Calculated properties

| Compound | Functional | Remark | Activation energy (Ea) relative to the adsorbed reactant state [eV] |
|---|---|---|---|
| the reaction Ru(OH)* → Ru* + OH* on Ru(10-15) | optB88-vdW//rev-vdW-DF2 | the same calculation in rev-vdW-DF2 missed its lab check | 0.50 |
| surface reaction cyclo[CH2CH2CHCHCH](ads) → CpH(ads) + H(ads) on Mo(110) | r2SCAN+rVV10//rev-vdW-DF2 | the same calculation in rev-vdW-DF2 missed its lab check | 0.14 |
| reaction Rh(EtCp)* → Rh(cyclo[C(CHCH3)CHCHCHCH])* + H* on Rh(211) | RPBE//rev-vdW-DF2 | - | 0.58 |